- Al vacancy near the interface of Si3N4 on the polar faces of Al0.25Ga0.75N, Al0.25Ga0.75N side of interface 1 (metal face (0001), against Si3N4), 3.2 Å deep, coordinated by 4 N: HSE06 hybrid DFT (remark: one site in one model; the defect moves or rebonds away from this site; this method missed its lab check) vertical trap level above EV of Al0.25Ga0.75N, charge state -1 → -2 2.50 eV, E(q = -2, geometry of q = -1) − E(q = -2, relaxed geometry) 0.67 eV, ΔQ = (Σ mi ΔR_i²)^½ between charge states -1 and -2 3.3 amu^½ Å
- V_Al defect in the interface region of Al2O3 on Al0.25Ga0.75N(0001), depth 6.0 Å in Al0.25Ga0.75N, interface 1 = Ga-polar (0001) Al0.25Ga0.75N meeting Al2O3, 4 N nearest neighbours: HSE06 hybrid DFT (remark: one site in one model; a metastable level; the defect moves or rebonds away from this site; this method missed its lab check; includes rebonding) vertical trap level above EV of Al0.25Ga0.75N, charge state +3 → +2 2.21 eV, E(q = +2, geometry of q = +3) − E(q = +2, relaxed geometry) 1.08 eV, vertical trap level above EV of Al0.25Ga0.75N, charge state +2 → +3 0.08 eV, E(q = +3, geometry of q = +2) − E(q = +3, relaxed geometry) 1.04 eV, ΔQ = (Σ mi ΔR_i²)^½ between charge states +3 and +2 4.1 amu^½ Å